Computed values

Crystal & Case & Functional & Remark & Zero-point correction to the activation barrier (from the start of the path) [eV] \\
\hline
amorphous SiO$_{2}$ with 4.1 OH/nm² & reaction O-H* + O-Cu(dmap)* → (O)2Cu* + Hdmap (later ligand exchange; following O-H* + Cu(dmap)2 → O-Cu(dmap)* + Hdmap; the grafted Cu is bonded to one O of the surface; dmap = 1-dimethylamino-2-propoxo), surface supercell of 1.45 nm² & r²SCAN+rVV10 & one patch of a glass that a learned potential made & -0.11 \\